crystal  symmetry  system  functional  remark  result
MoO(NH)* → Mo(NH)* + O* on the Mo/N-terminated β-Mo$_2$N(001) surface  -  -  optB88-vdW//rev-vdW-DF2  this method puts whole depositions too far uphill; the program warned about an electronic state  reaction energy at infinite separation of the adsorbed species 1.59 eV
one W atom on free-standing monolayer 1H-MoTe2 with O in place of one Te of the upper face  -  where it lands from above  r²SCAN+rVV10  -  electrons lost by W according to Bader charge analysis 0.84 e; Hirshfeld spin population of W, N↑ − N↓ 0.00 Bohr magnetons; total spin moment of the cell 0 Bohr magnetons; nearest-neighbour W–O distance 2.15 Å; nearest-neighbour W–Mo distance 2.54 Å; nearest-neighbour W–Te distance 2.69 Å
neutral K atom interacting with a neutral Pd atom in vacuum  -  lowest electronic state found, head-on collision, by centre-of-mass energy  scalar-relativistic MP2  not checked against measurements  r$_{min}$(E = 1 eV) 1.872 Å; r$_{min}$(E = 3 eV) 1.728 Å; r$_{min}$(E = 10 eV) 1.523 Å; r$_{min}$(E = 30 eV) 1.299 Å; r$_{min}$(E = 100 eV) 1.032 Å; r$_{min}$(E = 300 eV) 0.807 Å
MgAu$_2$Ga  P6$_3$/mmc, hexagonal  -  r²SCAN + Boltzmann transport  this method missed its lab check  a-axis phonon-limited resistivity at 373 K 8.47 μΩ-cm; c-axis phonon-limited resistivity at 373 K 24.6 μΩ-cm; ρ$_{ph}$,avg at 373 K (average over directions) 10.8 μΩ-cm
NH$_2$-functionalized α-cristobalite SiO$_2$(101) (4.9 groups/nm²)  -  surface N atom (bonded to H and Si, and to Hf of the adsorbate; 0.4 Å below the adsorbate-free surface's top heavy atom) beside the adsorbed product of the step N-H* + HfCl4 → N-HfCl3* + HCl, coverage 0.61 per nm²  r²SCAN+rVV10  one of several forms of this termination; the surface is metastable, as it has a lower form; the product may have lower forms  r(N-H) 1.02 Å; r(N-Si) 1.70 Å; N–Hf(ads) bond length 2.06 Å
otherwise H-passivated Si(001)-2×1 surface  -  reaction AsH3(g) → AsH2* + H* (dissociative adsorption) at the two atoms of one dimer (bare Ge and bare Ge), 2.36 nm² cell  ωB97M-V//r²SCAN+rVV10 with a CCSD(T) cluster correction  r2SCAN+rVV10 missed its lab check on barriers  E$_a$ (relative to the adsorbed state) 0.75 eV; apparent activation energy (TS relative to the separated reactants) -0.01 eV; E$_a$,rev 2.09 eV
zinc and titanium co-doped zinc blende AlN, 12.5 at.% Zn and 12.5 at.% Ti on the cation sublattice  -  stress-free, one quasi-random Al36Zn6Ti6N48 cell  r²SCAN+rVV10  -  mean net Bader charge of Al 2.49 e; mean net Bader charge of Ti 2.02 e; mean net Bader charge of Zn 1.08 e; mean net Bader charge of N -2.26 e
anion dissociation (GaHFCl⁻ → GaFCl + H⁻, gas phase)  -  -  ωB97M-V//ωB97X-D3(BJ)  not checked against measurements  fragmentation energy at 0 K 3.69 eV
LaPt$_2$B$_2$C  I4/mmm, tetragonal  r2SCAN structure  LAK + Boltzmann transport with a constant mean free path  not checked against measurements  transverse orbital magnetoresistance Δρ/ρ at Bλ = 100 T nm (averaged over three axes) 1.6 %; transverse orbital magnetoresistance Δρ/ρ at Bλ = 1000 T nm (averaged over three axes) 32 %; longitudinal Lorentz-force magnetoresistance Δρ/ρ$_0$ (three-axis mean, B × mean free path = 100 T nm) 0.70 %; longitudinal Lorentz-force magnetoresistance Δρ/ρ$_0$ (three-axis mean, B × mean free path = 1000 T nm) 20 %
diamond cubic Si  Fd-3m  C on Si's site next to interstitial H, charge -1, C3v symmetry, local vibrational mode: the highest of 4, mainly a stretch of C-H  DFT (r2SCAN)  rough, as the stretch pulls hard on its neighbours  mode frequency (harmonic) 2243 cm-1; harmonic vibrational frequency (64-site supercell, single k-point) 2256 cm-1; harmonic LVM frequency ω after D-for-H substitution at the defect 1647 cm-1; harmonic wavenumber ν̃ with the defect's carbon-12 atom replaced by carbon-13 2236 cm-1
the gas-phase reaction CH3CH2OH → CH2OH + CH3  -  -  rev-vdW-DF2//PBE0-D3(BJ)  not checked against measurements  ΔH_298K of reaction 353.3 kJ/mol
gas-phase reaction e + Ir(O)H → IrO + H⁺ + 2e  -  -  r²SCAN-D4//ωB97X-D3(BJ)  not checked against measurements; a ground state's spin is unsure  thermochemical threshold at 0 K 16.94 eV
TiH(CH3)Cl2 adsorbed on Al-terminated Al3Ti(110)  -  -  RPBE//rev-vdW-DF2  the same calculation in rev-vdW-DF2 missed its lab check  formation energy taking Ti(s), CH$_4$(g), HCl(g) and H$_2$(g) as the reference states -2.78 eV
the gas-phase ion-pair formation e⁻ + TaF5(SMe2) → TaF4(SMe2)⁺ + F⁻ + e⁻  -  -  PBE0-D3(BJ)//ωB97X-D3(BJ)  not checked against measurements  thermochemical threshold at 0 K 9.16 eV
step in which adsorbed AlH$_3$ and adsorbed ScCl$_3$ react to give adsorbed AlH$_3$Cl and adsorbed ScCl$_2$ on Al/Sc-terminated Al$_3$Sc(111)  -  -  RPBE//rev-vdW-DF2  this method puts whole depositions too far uphill  reaction energy at infinite separation of the adsorbed species 0.90 eV
HCl on amorphous Si$_2$N$_2$O with NH$_2$, OH and NH surface densities of 1.7, 3.4 and 3.4 nm⁻²  -  coverage 0.85 per nm², reacted: split into Cl (unbound) and H (on N), 1 Cl-H bond opened  r²SCAN+rVV10  not checked against measurements; one small patch, and a learned potential made the glass; the surface is metastable, as it has a lower form; other products may be lower  reactive adsorption energy relative to the gas-phase molecule (negative = exothermic) -1.07 eV
Ga$_2$O$_3$ (amorphous)  -  O atom (bonded to 3 Ga; to 2 Ga without the defect; 3.56 Å from the defect) at interstitial H (charge -1; as a hydroxyl; nearest metals Ga at 2.4 Å, Ga at 2.4 Å, Ga at 2.8 Å, Ga at 3.0 Å and Ga at 3.3 Å)  DFT (r2SCAN)  not checked against measurements; a learned potential made the glass; metals trap two of the electrons, and in HSE06 such forms are almost never as stable as charge +1; includes a lasting rearrangement of the glass; without the cell's charged background, about 0.2 eV higher per unit of positive charge; with the core hole its sign may differ  initial-state contribution to the O 1s binding energy shift from the average over O atoms in the defect-free film -0.32 eV; initial-state O 1s core-level shift (CLS) from the same atom's binding energy in the pristine structure 0.20 eV
a-MoO$_3$ with 4.1 OH/nm² (Mo native oxide model)  -  tetrakis(dimethylamido)hafnium adsorbed on a full inhibitor layer of (dimethylamino)trimethylsilane (bound by SiMe3(NMe2) + H* → SiC3H9* + C2H7N; 2.7 per nm²), 1.46 nm² cell  transition-state theory on r²SCAN+rVV10  not checked against measurements; one patch of a glass that a learned potential made; with estimated vibrations  Arrhenius activation energy for molecular desorption (250 °C) 0.69 eV; log10 of the frequency factor for molecular desorption in s⁻¹ at 250 °C 19.1; lg(k$_{des}$/s⁻¹), molecular desorption, T = 150 °C 10.8; lg(k$_{des}$/s⁻¹), molecular desorption, T = 250 °C 12.4
gas-phase reaction MeCpH → cyclo[C(CH2)CH2CHCHCH] + H  -  MeCpH: 1-methylcyclopentadiene  PBE0-D3(BJ)  not checked against measurements  ΔH_298K of reaction 323.9 kJ/mol; entropy of reaction at 298 K and 1 bar 112 J/(mol K)
Hf$_2$Hg  I4/mmm, tetragonal  r2SCAN structure  r²SCAN + spin-orbit coupling  the lattice has imaginary phonons at 295 K in one or more functionals  a-axis ρ₀λ figure of merit in the constant-mean-free-path approximation 12.5 ×10⁻¹⁶ Ω m²; (ρ₀λ)_c, constant mean free path 28.0 ×10⁻¹⁶ Ω m²; ratio λ/⟨σ⟩ of mean free path to direction-averaged conductivity (constant λ) 15.3 ×10⁻¹⁶ Ω m²
CHCHC* dissociation to CHC* + CH* on Si-terminated MoSi$_2$(112) (tetragonal phase)  -  -  optB88-vdW//rev-vdW-DF2  the same calculation in rev-vdW-DF2 missed its lab check; a much lower path may exist  activation energy from the adsorbed reactant 2.40 eV
rutile MgF$_2$  P4$_2$/mnm, tetragonal  Y replacing Mg (Y$_{Mg}$)  DFT (r2SCAN)  -  shortest Y–F bond length, q = +1 2.14 Å; off-centre displacement of the Y atom at charge +1 0.01 Å
bare (100) face of TiN  -  O atom (bonded to H and S, and to Ti of the surface) of intact adsorbed MeSO3H, coverage 0.86 per nm²  RPBE ΔSCF on r²SCAN+rVV10 geometries  its lab check passed, but had no case like this; at best metastable, as a reacted form is lower  O 1s XPS peak position on a Fermi-referenced binding-energy scale calibrated with one measured line 534.78 eV
gas-phase dissociative ionization e⁻ + AlMe(OAc) → Al(OAc) + CH3⁺ + 2 e⁻  -  -  ωB97M-V//ωB97X-D3(BJ)  not checked against measurements  thermochemical threshold at 0 K 11.44 eV
4H-SiC  P63mc  Zn on Si's site, 4H polytype, charge 0, spin 1, on the hexagonal site of Si, about Cs symmetry, nucleus: Si with 4 C at 1.87 to 1.90 Å, 1.87 Å from the atom with the most spin  r²SCAN on HSE06 geometries  the isotropic part lacks core polarization  isotropic ²⁹Si hyperfine parameter A$_{iso}$ 10.0 MHz; silicon-29 dipolar hyperfine coupling constant (A∥ − A$_{iso}$)/2 -0.67 MHz
polar orthorhombic (Pca21) Hf0.5Zr0.5O2 with Ti on 6.25% of the cation sites  -  (001) film at 0% biaxial strain, one quasi-random Hf15Zr15Ti2O64 cell, uniform polarization reversal through the tetragonal structure  HSE06 on r²SCAN+rVV10 geometries  -  calculated bandgap energy (at the transition state) 4.92 eV
amorphous phase of Hf$_2$Si$_2$O$_5$N$_2$  -  reaction Si-N + NH3 → Si-NH2 + H-N of one molecule with one Si-N bond, at one 1.72 Å bond picked as typical, with the attacked Si bonded to 2 O and 2 N, and the leaving N to 3 Si at angles of 109° and 128° to the bond  r²SCAN+rVV10  a learned potential made the glass  calculated band gap E$_g$ at Γ of the pristine host (no molecule present) 3.23 eV; calculated cell bandgap at the Γ point with the molecule adjacent, prior to reaction 3.33 eV
amorphous InGaZnO4 of low density (5.24 g/cm³)  -  Zn atom (bonded to 4 O; 3.78 Å from the defect) at interstitial H (charge -1; as H on metal; nearest metals Zn at 1.6 Å, Zn at 1.8 Å, Zn at 3.3 Å, Ga at 3.4 Å and Ga at 3.7 Å)  HSE06 on r²SCAN geometries  such values missed their lab check; a learned potential made the glass; usually not the lowest form at this charge  ⁶⁷Zn quadrupole coupling constant (C_Q) -29.5 MHz
GaP  F-43m, cubic  interstitial lithium atom at a (110)-oriented antiphase boundary, after sliding sideways from the ideal structure, charge +1, relative to its lowest site in the bulk  PBEsol on rescaled r²SCAN geometries (VASP)  not checked against measurements  segregation energy at a site with 3 phosphorus and 1 gallium neighbours, 1.1 Å from the fault centre 0.138 eV; site energy at 4.8 Å from the fault center with 4 P neighbors -0.011 eV
amorphous InGaZnO_x (In/Ga/Zn molar ratio 1/1/2)  -  O atom (neighbours Ga at 1.79 Å (which has 3 O), Zn at 1.96 Å (4 O), Zn at 2.00 Å (4 O); 2.65 Å from the defect) at an O vacancy (charge +1; the missing O was bonded to 2 Ga and 1 Zn; nearest metals Ga at 1.6 Å, Ga at 2.0 Å, Zn at 2.3 Å, Zn at 3.5 Å and Ga at 3.6 Å)  DFT (r2SCAN)  a learned potential made the glass; this form is never the stable one in HSE06  s-like net spin within the atom's PAW radius 0.004 electrons; atomic p spin population (PAW sphere) 0.069 electrons
monoclinic HfO$_2$  P2$_1$/c, monoclinic  As replacing O (As$_{O}$), charge +2, spin 1/2, on the O site with 3 Hf at a mean 2.08 Å, about C1 symmetry, nucleus: Hf with 6 O at 2.02 to 2.29 Å and 1 As at 2.83 Å, 2.83 Å from the atom with the most spin  hybrid DFT (HSE06)  this charge is never the stable one; the isotropic part lacks core polarization  principal component of A(¹⁷⁷Hf) with the smallest absolute value 52.4 MHz; hafnium-177 hyperfine interaction tensor eigenvalue with the middle absolute value 53.9 MHz; ¹⁷⁷Hf HFC principal value A$_{ii}$ (greatest in magnitude) 81.6 MHz
bulk NiCl2  R-3m  etch reaction NiCl2(s) + THF(g) → NiCl2(THF)(g)  r²SCAN+rVV10  -  overall reaction energy, normalised to the number of atoms removed 1.55 eV